Within PET-MAD-S 1.6+D3(BJ) (machine-learned potential), an ultrathin sheet of aluminum chloride (AlCl3) (C2/m) (thickness of 3 layers) is found to have an energy of cleavage of 0.22 J m⁻².